DFT results

According to r²SCAN, CaB4O7 [Pmn21] (remark: signs depend on the cell's orientation) has a Pockels coefficient (r13) of -1.22 pm/V, a Pockels coefficient (r23) of -0.93 pm/V, a Pockels coefficient (r51) of -0.79 pm/V, a Pockels coefficient (r42) of -0.55 pm/V and a Pockels coefficient (r33) of -0.50 pm/V.

At the r²SCAN + SOC level, electrons in TlC6OF5 [P-1] shows a Seebeck coefficient at 300 K (doping 1e+18 per cm³) of -452 μV/K, a Seebeck coefficient at 300 K (doping 1e+19 per cm³) of -258 μV/K, a Seebeck coefficient at 300 K (doping 1e+20 per cm³) of -96 μV/K and a Seebeck coefficient at 300 K (doping 1e+21 per cm³) of -20 μV/K.

According to r²SCAN, Ca2NbWN5 [Cmc21] (calculated at 300 K) has a median free path (heat carriers) of 17 nm, a median speed (heat carriers) of 2.6 km/s and a median lifetime (heat carriers) of 6.6 ps.

At the r²SCAN level, LaAuGe [P63mc] shows a highest phonon frequency of 212 cm-1, a mean phonon frequency of 108 cm-1, a Debye temperature of the mean phonon frequency of 207 K, a widest phonon gap of 35 cm-1, a zero point energy of 20.1 meV/atom and an isochoric specific heat at 298 K of 0.178 J/(g K).

At the r²SCAN level, Ca2TiO4 [Pnma] shows a Frohlich coupling (hole) of 5.4 and a Frohlich coupling (electron) of 2.9.

At the HSE06 + SOC level, holes in MgGeN2 [I-42d] shows a highest power factor over relaxation time (300 K) of 26 ×10¹⁰ W/(m K² s), a highest power factor over relaxation time (600 K) of 62 ×10¹⁰ W/(m K² s) and a highest power factor over relaxation time (900 K) of 79 ×10¹⁰ W/(m K² s).

According to r²SCAN + SOC, p-type carriers in CaGeSe2 [Pm] (remark: The undoped crystal's own electrons and holes change the coefficient by 10 μV/K or more up to 10¹⁸ per cm³ at 900 K, and the second set's often at heavier doping and lower temperature too. Those values hang on the gap, and on giving electrons and holes the same relaxation time. r2SCAN usually makes a gap too narrow. HSE06 gives these bands a gap of 1.05 eV) has a highest power factor over relaxation time (with a coefficient of at least 100 microvolt per K, 300 K) of 8.6 ×10¹⁰ W/(m K² s) and a highest power factor over relaxation time (with a coefficient of at least 100 microvolt per K, 600 K) of 27 ×10¹⁰ W/(m K² s).

At the r²SCAN + SOC level, p-type carriers in β-AgGaO2 (remark: The undoped crystal's own electrons and holes change the coefficient by 10 μV/K or more up to 10¹⁹ per cm³ at 600 K and up to 10²⁰ at 900 K, and the second set's often at heavier doping and lower temperature too. Those values, of which some even have their sign reversed, hang on the gap, and on giving electrons and holes the same relaxation time. r2SCAN usually makes a gap too narrow. HSE06 gives these bands a gap of 1.78 eV; The holes are so heavy that they may hop rather than move in bands, which the calculation assumes) shows a Seebeck coefficient at 600 K (doping 1e+18 per cm³) of -310 μV/K, a Seebeck coefficient at 600 K (doping 1e+19 per cm³) of 578 μV/K, a Seebeck coefficient at 600 K (doping 1e+20 per cm³) of 450 μV/K and a Seebeck coefficient at 600 K (doping 1e+21 per cm³) of 254 μV/K.